crystal  case  theory  calculated Eg (direct) [eV]
cadmium iodide (CdI2)  2D form  DFT (PBE)  2.662